Simulation summary

1. monoclinic In5GaSbAs5 [Cm, monoclinic]: PBEsol+D3(BJ) (remark: doubtful: it includes the strain energy of another functional's geometry) mixing enthalpy with respect to Cm In5GaAs6 and Cm In5GaSb6 9.078 meV atom⁻¹